Task: estimate the DFT (r2SCAN) result for Ca2GeO4 [Pnma].
Answer: density-of-states mass of the electrons 0.47 mₑ, density-of-states mass of the holes 7.86 mₑ, electrons' least distance to the next band, among the states near their edge 1.19 eV, electron mass in the lightest direction 0.47 mₑ, electron mass in the heaviest direction 0.49 mₑ and distance from the electrons' edge to the other spin's 0.00 eV

Task: estimate the r2SCAN+U result for a neutral O-site vacancy (VO) in maricite sodium nickel phosphate [Pnma, #62].
Answer: change of the net moment by a vacancy 0.00 μB

Q: What does DFT (r2SCAN) give for TiS (titanium monosulfide) [P4/nmm, #129] (remark: the magnetic order is undecided)?
A: The largest atomic moment is 0.22 μB, the magnetisation is 0.10 T, the size of the spin polarisation at Fermi level is 10 % and the lead of parallel spins over the best other order is 2 meV per magnetic atom.

Q: What does DFT (PBEsol) give for Y3SbTe2 [C2/m]?
A: The computed band gap is 0.00 eV.

Q: What does DFT (r2SCAN) give for Pr$_{2}$Ni$_{12}$As$_{7}$ [P$\bar{6}$, #174] (remark: 4f levels left out)?
A: The computed band gap is 0.00 eV.

Q: What does hybrid DFT (HSE06) give for Na$_{3}$GeTaSi$_{3}$O$_{12}$ [Ia$\bar{3}$, #206]?
A: The formation energy is -2.53 eV/atom.

Task: estimate the DFT (PBEsol) result for Ti3C2As [P63/mmc].
Answer: shear modulus 92 GPa and Young's modulus 239 GPa

Task: estimate the DFT (r2SCAN) result for Ti7MoO8(SO4)8 [P1].
Answer: density 2.97 g/cm³, energy above competing phases 8 meV/atom and cohesive energy 5.28 eV/atom